When the (100) face of SrCd₂Ge₂ (I4/mmm) (6.7 Å film) is calculated with r²SCAN, the surface energy is 0.76 J m⁻².
We ran HSE06 on the (110) face of Ti₂TaMo₃ (P4mm) (8.9 Å film) (remark: doubtful: it includes the strain energy of another functional's geometry) and found that its surface energy is 2.42 J m⁻².
We ran AM05 on the (311) surface of L12 FePd3 (Pm-3m) (3.5 Å film) (remark: doubtful: it includes the strain energy of another functional's geometry) and found that its surface energy is 2.11 J m⁻².
When the (010) surface of Sc6PAs5 (C2/m) (11.4 Å film) is calculated with SG4 (remark: doubtful: it includes the strain energy of another functional's geometry), the surface energy is 1.49 J m⁻².
When the (111) surface of Mg8SiSn3 (Pm-3m) (3.8 Å film) is calculated with HSE06, the surface energy is 0.58 J m⁻².
When the (001) surface of KGaH2 (Cmcm) (18.0 Å film) is calculated with PET-OMat-S (machine-learned potential), the surface energy is 0.45 J m⁻².
When the (010) face of BaLa₅Sb₆ (C2/m) (6.9 Å film) is calculated with MACE-MPA-0 (machine-learned potential), the surface energy is 0.94 J m⁻².
When the (010) surface of Ag2ClBr (Fmm2) (17.7 Å film) is calculated with LAK (remark: doubtful: it includes the strain energy of another functional's geometry), the surface energy is 0.14 J m⁻².
We ran PBEsol on the (100) face of Ti₆CoCu (I4/mmm) (4.2 Å film) and found that its surface energy is 1.88 J m⁻².
When the (101̄1) face of ilmenite magnesium titanate (8.3 Å film) is calculated with r2SCAN+D3(BJ), the surface energy is 1.81 J m⁻².
We ran HSE12 on the (112̄0) face of chromium gallium carbide (R3̄m) (4.3 Å film) (remark: doubtful: it includes the strain energy of another functional's geometry) and found that its surface energy is 2.04 J m⁻².
We ran HISS on the (100) surface of Ti5Ge (Cmmm) (5.8 Å film) (remark: doubtful: it includes the strain energy of another functional's geometry) and found that its surface energy is 1.88 J m⁻².